We ran r²SCAN on hexagonal V₄AuZnC₂ [P6̄m2] and found that its DOS at the Fermi level is 0.45 per eV per atom. When η-Ti₄Ni₂N is calculated with r²SCAN, the 3d-projected electron count per Ti site in the occupied bands is 2.8, the barycentre of the filled part of the Ti 3d band referenced to the Fermi energy is -2.13 eV, the 3d-projected electron count per Ni site in the occupied bands is 8.8, the barycentre of the filled part of the Ni 3d band referenced to the Fermi energy is -2.58 eV, the 2p-projected electron count per N site in the occupied bands is 4.2 and the barycentre of the filled part of the N 2p band referenced to the Fermi energy is -5.18 eV. We ran r²SCAN on monoclinic Sc₂NiPtSb₂ [Pm] and found that its 5s-projected electron count per Sb site in the occupied bands is 1.6, its band center ε_5s − E_VBM of occupied Sb states is -10.40 eV, its 5p-projected electron count per Sb site in the occupied bands is 3.8 and its band center ε_5p − E_VBM of occupied Sb states is -3.74 eV. When monoclinic La₆AuAs₅ [C2/m] is calculated with r²SCAN+rVV10, the 5d-projected electron count per La site in the occupied bands is 2.0, the 4f-projected electron count per La site in the occupied bands is 0.1, the barycentre of the filled part of the La 4f band referenced to the Fermi energy is -2.07 eV, the 5d-projected electron count per Au site in the occupied bands is 9.6, the barycentre of the filled part of the Au 5d band referenced to the Fermi energy is -5.05 eV and the 4s-projected electron count per As site in the occupied bands is 1.5.